DFT results

[r2SCAN+rVV10] otherwise hydrogen-terminated Si(001) 2x1 surface with rebonded SB-type steps, reaction AsH2C(CH3)3(g) → AsHC(CH3)3* + H* (dissociative adsorption) at the two atoms of the upper terrace's last dimer (bare Si and bare Si), 4.73 nm² supercell (remark: this method missed its lab check on barriers): activation barrier relative to the adsorbed state = 0.47 eV, saddle-point energy relative to the separated reactants = -0.71 eV, reverse activation energy = 1.89 eV
[HSE06-D3(BJ)//r2SCAN+rVV10] amorphous SiO2 with 4.1 OH per nm², carrying the product of O-H* + Mo(PhEt)2 → O-Mo(PhEt)(PhEt·H)*, reaction Mo(PhEt)(PhEt·H)* + H2 → Mo(PhEt·H)(H2)* + PhEt (with the co-reactant's H-H bond parted), surface cell area 1.45 nm² (remark: not checked against measurements; a lower path may exist; one patch of a glass that a learned potential made; the precursor's own reaction is doubtful; the slab has a lower form): activation energy from the adsorbed state = 1.10 eV, E_TS − E(separated reactants) = 1.00 eV